La3Tl (Pm-3m) was studied in DFT (PBEsol), where its DOS near E_F (about ±0.2 eV) equals 1.491 states/eV per atom and its mean Fermi speed equals 2.781 10⁵ m/s.
Sr2PbSnO6 (P4/mmm) was studied in DFT (PBE) (remark: doubtful), where its DOS near E_F (about ±0.2 eV) equals 0.017 states/eV per atom.
Within DFT (PBEsol), CoNi3Si4 (Pm) is found to have a DOS near E_F (about ±0.2 eV) of 0.275 states/eV per atom.
Mg2CuZnS4 (P4mm) was studied in DFT (r2SCAN), where its DOS near E_F (about ±0.2 eV) equals 0.361 states/eV per atom.
fcc Au (-0.75% biaxial strain parallel to (001)) was studied in DFT (r2SCAN), where its DOS near E_F (about ±0.2 eV) equals 0.271 states/eV per atom, its mean Fermi speed equals 14.25 10⁵ m/s, its E_strained − E_unstrained equals 0.462 meV/atom and its avg. in-plane stress (+ = tension) equals -0.477 GPa.
WMoSi2C4 (P3m1) (+0.5% biaxial strain parallel to (0001)) was studied in DFT (PBEsol), where its DOS near E_F (about ±0.2 eV) equals 0.386 states/eV per atom, its E_strained − E_unstrained equals 0.525 meV/atom and its avg. in-plane stress (+ = tension) equals 2.101 GPa.
MoReSe4 (P-6m2) was studied in rev-vdW-DF2, where its DOS near E_F (about ±0.2 eV) equals 0.553 states/eV per atom.
Within PBE+D3(BJ), ReSSe (R3m) is found to have a DOS near E_F (about ±0.2 eV) of 0.680 states/eV per atom and a mean Fermi speed of 3.577 10⁵ m/s.
Within WC, a two-dimensional crystal of TaMoSe3Te (in-plane ε_xx = ε_yy = -2%) is found to have a DOS near E_F (about ±0.2 eV) of 0.605 states/eV per atom.
Within DFT (LDA), Fe5Ni3 (C222) (-1% biaxial strain parallel to (001)) is found to have a DOS near E_F (about ±0.2 eV) of 0.843 states/eV per atom, a spin polarization ratio near the Fermi energy of -56.11 % and a largest single-site spin moment (m_max) of 2.648 μ_B.
Within rev-vdW-DF2, HfTiSe2Te2 (P3m1) (under biaxial strain of -1.5% in the (0001) plane, other dimensions fixed) is found to have a DOS near E_F (about ±0.2 eV) of 0.311 states/eV per atom, an E_strained − E_unstrained of 4.169 meV/atom and an avg. in-plane stress (+ = tension) of -1.764 GPa.
Within optB88-vdW, L12 Pt3Sn (Pm-3m) is found to have a DOS near E_F (about ±0.2 eV) of 0.292 states/eV per atom, a mean Fermi speed of 2.947 10⁵ m/s, a Voigt–Reuss–Hill shear modulus of 58.39 GPa, a VRH Young's modulus of 159.5 GPa, an elastic stiffness c11 of 257.9 GPa and an elastic stiffness c12 of 169.1 GPa.